Simulation summary

r2SCAN meta-GGA predicts that Ga₂ZnSiAs₄ (space group I4̄2m) has an average on-site force constant of Zn of 107 N/m, an average on-site force constant of Ga of 153 N/m, an average on-site force constant of Si of 210 N/m and an average on-site force constant of As of 183 N/m.
r²SCAN+rVV10 predicts that chalcopyrite lithium indium diselenide has an average on-site force constant of Li of 46 N/m, an average on-site force constant of In of 146 N/m and an average on-site force constant of Se of 113 N/m.
r2SCAN meta-GGA predicts that HgMgSi₂P₄ (space group I4̄) has an average on-site force constant of Mg of 106 N/m, an average on-site force constant of Hg of 77 N/m, an average on-site force constant of Si of 237 N/m and an average on-site force constant of P of 191 N/m.
r²SCAN+rVV10 predicts that SnO2Se2Cl8 (space group C2/c) has an average on-site force constant of Sn of 282 N/m, an average on-site force constant of O of 243 N/m, an average on-site force constant of Se of 359 N/m and an average on-site force constant of Cl of 83 N/m.